Computed values

gas-phase dissociation SnMe(NH2)2 → SnMe(NH2) + NH2 by PBE0-D3(BJ)//ωB97X-D3(BJ) (remark: not checked against measurements) => bond dissociation energy (BDE) at 0 K 1.62 eV
clean GaAs(001)-β2(2×4), reaction CBr4(g) → CBr3* + Br* (dissociative adsorption; CBr3 goes to the As atom and Br to the Ga atom) at a threefold atom at the trench's edge and the dimer atom that it bears (bare Ga and bare As), 2.55 nm² cell by r2SCAN+rVV10 (remark: not checked against measurements) => ΔE_ads before reaction (negative if bound) -0.76 eV, ΔE_rxn from the separated reactants to the product -2.55 eV